Calculated properties

UH2O4 (Cmce), +2% biaxial strain in the (100) plane by r2SCAN (remark: doubtful: two programs disagree under PBEsol) -> shortest U–neighbor distance in the first coordination shell 1.785 angstrom, d_max from U to its first coordination shell 1.785 angstrom